HfTiS₄ (Pc), (010)-oriented surface, film thickness 18.6 Å by DFT (PBE) => mean distance to the nearest neighbour 2.413 Å, distance between the film's outermost nuclei 18.30 Å, shortest distance between two atoms 2.304 Å